First-principles data

| formula | symmetry | case | functional | result |
|---|---|---|---|---|
| Rb2S3 | Cmc21 | -0.5% biaxial strain in the (100) plane | DFT-PBE | longest Rb bond length in the first coordination shell 3.809 Å; out-of-plane strain normal to (100) 0.349 % |
| RbOH | Cmcm, orthorhombic | (001) biaxial strain, ε = +1% | DFT-PBE | longest Rb bond length in the first coordination shell 3.318 Å; out-of-plane strain normal to (001) -0.445 % |
| Rb$_{2}$Cr$_{2}$O$_{7}$ | C2/c, monoclinic | +3% [010] uniaxial strain | DFT (LDA) | longest Rb bond length in the first coordination shell 3.074 Å; strain averaged over the two transverse directions -0.468 % |
| Rb$_{2}$Pd$_{3}$Se$_{4}$ | Fddd, orthorhombic | +1% [010] uniaxial strain | DFT-PBEsol | longest Rb bond length in the first coordination shell 4.215 Å; strain averaged over the two transverse directions -0.327 % |
| RbNaH$_{2}$O$_{2}$ | Pm, monoclinic | -3% [001] uniaxial strain | DFT-PBEsol | longest Rb bond length in the first coordination shell 3.391 Å; strain averaged over the two transverse directions 0.321 % |
| ordered Na$_{0.25}$Rb$_{0.75}$H | Pmmm, orthorhombic | - | DFT-PBE | longest Rb bond length in the first coordination shell 3.094 Å |
| Rb$_{2}$MnSe$_{2}$ | Ibam, orthorhombic | - | DFT-PBE | longest Rb bond length in the first coordination shell 4.153 Å |